{"compound": "IrMnMoTa", "space_group": "P4̄3m", "method": "r2SCAN", "remark": "doubtful", "incompressibility [GPa]": 215}
{"compound": "CMoN₃Zr₃", "space_group": "P4/mmm", "method": "HSE06", "incompressibility [GPa]": 283}
{"compound": "AsFO", "space_group": "P2₁", "system": "P21 before optimization", "method": "rev-vdW-DF2", "incompressibility [GPa]": 15}
{"compound": "Ag₃Al₆CoNi₂", "space_group": "Pm", "method": "MACE-MPA-0 (machine-learned potential)", "incompressibility [GPa]": 123}
{"compound": "Al₄AsBi₅Ga₂", "space_group": "P3m1", "system": "same cell size and shape as Ga₂Al₄AsSb₅", "method": "PBEsol", "incompressibility [GPa]": 64}
{"compound": "Pb₅Se₄Te", "space_group": "I4/m", "method": "PET-OMat-S (machine-learned potential)", "incompressibility [GPa]": 43}
{"compound": "CuNb₃", "space_group": "Pm3̄n", "system": "same cell size and shape as Nb₃Au", "method": "PET-OMat-S (machine-learned potential)", "incompressibility [GPa]": 127}
{"compound": "YbNbO₄ (ytterbium niobate)", "space_group": "I4₁/amd", "method": "HSE06", "incompressibility [GPa]": 147}
{"compound": "rock-salt SrO", "space_group": "Fm-3m", "method": "optPBE-vdW", "incompressibility [GPa]": 88, "experiment": "bulk modulus = 89.28 GPa (298 K, isothermal)"}
{"compound": "Cd₄O₈SiSn", "space_group": "P3m1", "method": "SevenNet-l3i5+D3(BJ) (machine-learned potential)", "incompressibility [GPa]": 93}
{"compound": "AgCoTi₄", "space_group": "P4/mmm", "method": "EAM (force field)", "remark": "doubtful: it relaxed to a cell whose proportions differ from the given one's by over 8%", "incompressibility [GPa]": 107}
{"compound": "C24F16N2", "space_group": "P21/c", "method": "SevenNet-l3i5+D3(BJ) (machine-learned potential)", "incompressibility [GPa]": 11}